First-principles data

1. iron substituting for gallium near the interface of amorphous HfO<sub>2</sub> on amorphous InGaZnO<sub>4</sub>, 2.9 Å into the amorphous InGaZnO4 from interface 1: TASK (remark: one site in one model; shallow levels aren't counted) preferred charge state for a Fermi level at the valence band top of amorphous InGaZnO<sub>4</sub> 1 e, equilibrium defect charge in the n-type limit, E<sub>F</sub> = E<sub>C</sub> of amorphous InGaZnO<sub>4</sub> 0.00 e
2. magnesium substituting for aluminum near the interface of amorphous Al<sub>2</sub>O<sub>3</sub> on amorphous InGaZnO<sub>4</sub>, 0.5 Å into the amorphous Al2O3 from interface 2, at a site bonded to 4 O: r2SCAN (remark: one site in one model; shallow levels aren't counted) preferred charge state for a Fermi level at the valence band top of amorphous InGaZnO<sub>4</sub> 0.00 e, equilibrium defect charge in the n-type limit, E<sub>F</sub> = E<sub>C</sub> of amorphous InGaZnO<sub>4</sub> -1 e
3. Si vacancy containing extra H near the interface of amorphous SiO<sub>2</sub> on amorphous InGaZnO<sub>4</sub>, 1.8 Å into the amorphous SiO2 from interface 1: r2SCAN (remark: one site in one model; shallow levels aren't counted; the passivant doesn't stay bonded at the defect; the defect moves or rebonds away from this site; includes a wider rearrangement of the stack) preferred charge state for a Fermi level at the valence band top of amorphous InGaZnO<sub>4</sub> 1 e, equilibrium defect charge in the n-type limit, E<sub>F</sub> = E<sub>C</sub> of amorphous InGaZnO<sub>4</sub> -3 e